First-principles data

| Formula | Space group | Case | Theory | Density of states within about 0.2 eV of the Fermi level [states/eV per atom] | Spin polarisation near the Fermi level [%] | Largest spin moment on one atom [μB] |
|---|---|---|---|---|---|---|
| Fe2CoNiB2 | Fmm2 | (110) surface, 3.6 Å film | GGA-PBEsol | 0.846 | -48.37 | 2.370 |